Calculated properties

According to PBEsol ΔSCF on r2SCAN geometries, a Hf atom (bonded to 6 O at 1.95 to 2.20 Å; bonded to the added O; 3.9 Å into the amorphous HfO2 from the electrode's outer plane) at interstitial O (4.3 Å into the amorphous HfO2 from the electrode's outer plane) in a stack of TiN(001)–amorphous HfO₂–TiN(001) junction with O added at an areal density of 5.2 nm⁻² (remark: atoms' shifts narrowly missed their lab check; one small model of the interface; the stack has a lower, rebuilt form; includes a wider rearrangement of the stack; atoms move off their sites; the frozen core made Hf's shifts 21% too large in test molecules) has a ΔBE (Hf 4f, same atom, with defect minus without) of -0.20 eV, a Hf 4f initial-state shift referenced to the same atom without the defect of -0.22 eV and a final-state component of the Hf 4f CLS vs. the same atom in the defect-free cell of 0.02 eV.